Mo2SnS6 (P3m1) by r²SCAN+D3(BJ) -> theoretical gap between filled and empty levels 0.107 eV
Sn7Ge4Si (P3m1, #156), neutral Ge vacancy (V_Ge) (site 2 of 4), 36-atom cell, from the pure elements by optB86b-vdW (remark: doubtful: it includes the strain energy of another functional's geometry) -> formation energy 1.3 eV
RhKSe2 (P-3m1, #164) by TASK -> theoretical smallest direct gap 1.608 eV
Sc2MgBr6 (C2/m, #12), atomically thin sheet, 1 layer by optB88-vdW -> work function 4.1 eV
Hg2Zn2S3Te (Pm), Ga substituting for Zn (site 2 of 4), 1 in 8 by DFT (LDA) -> substitution energy 0.8 eV
VTi2O6 (Pnnm, #58) by PBEsol+DMFT -> largest lasting moment of a d shell in the paramagnet 0.960 μB, largest instantaneous moment of a d shell 1.549 μB
AlGaIn2Te4(100) surface (I-42m, #121), 4.1 Å film by hybrid DFT (HSE06) -> ionization potential 5.5 eV
CaSrBa2 (Cm, #8), Hf substituting for Ca (Hf_Ca), 1 in 9 by DFT (r2SCAN) (remark: doubtful: a missing or small moment may come from starting with too little spin, or none) -> density of states within about 0.4 eV of the Fermi level 1.426 states/eV per atom